{"formula": "Sc2Ge", "sg": "P4/nmm", "xc": "r2SCAN", "V/N [Å^3/atom]": 20.6}
{"formula": "Ti3Ag3Au", "sg": "Cmcm", "xc": "r2SCAN", "remark": "doubtful", "V/N [Å^3/atom]": 16.9}
{"formula": "YHf2Zr3N6", "sg": "C2/m", "xc": "PBEsol", "V/N [Å^3/atom]": 12.0}
{"formula": "ordered Sr2.5Ca0.5Zn2", "sg": "P4/mmm", "xc": "r2SCAN", "V/N [Å^3/atom]": 33.0}
{"formula": "Ta2MoS5Se", "sg": "Cm", "xc": "rVV10", "V/N [Å^3/atom]": 19.9}
{"formula": "Zn3HgV4O14", "sg": "C2", "xc": "r2SCAN", "V/N [Å^3/atom]": 12.8}
{"formula": "BaRhAg2In4", "sg": "R-3m", "xc": "PBEsol", "V/N [Å^3/atom]": 23.6}
{"formula": "Ba2Cu4Zn5", "sg": "C2/m", "xc": "PBEsol", "V/N [Å^3/atom]": 19.6}